DFT results

* HfPdCuIn (F-43m): HSE06 calculated band gap E<sub>g</sub> 0.00 eV
* O3-NaScO2 (R-3m): r2SCAN calculated band gap E<sub>g</sub> 4.55 eV
* AgCuIn<sub>2</sub>S<sub>4</sub> (C2): HSE06 calculated band gap E<sub>g</sub> 1.30 eV
* ordered In<sub>0.25</sub>Ga<sub>0.25</sub>Al<sub>0.5</sub>Sb (P222): r2SCAN-L calculated band gap E<sub>g</sub> 0.00 eV
* C<sub>22</sub>H<sub>12</sub>Se<sub>4</sub> (P-1): SG4 calculated band gap E<sub>g</sub> 1.43 eV
* Ag<sub>2</sub>In<sub>2</sub>GaSn<sub>3</sub> (C222), (100) in-plane biaxial strain of +2%: PBEsol+D3(BJ) calculated band gap E<sub>g</sub> 0.00 eV
* Sc<sub>6</sub>S<sub>2</sub>OSe<sub>6</sub> (Imm2), (001) in-plane biaxial strain of -2.4%: HSE06 calculated band gap E<sub>g</sub> 3.30 eV
* GaBN<sub>2</sub> (Aem2), at 4 GPa: rev-vdW-DF2 calculated band gap E<sub>g</sub> 2.37 eV